Calculated properties

Task: estimate the DFT (LDA) result for Cd3 S2 Te1 in #8 (atomic ordering with Cm symmetry) (remark: doubtful: it includes the strain energy of another functional's geometry).
Answer: ΔE vs. Imm2 order -0.026 meV/atom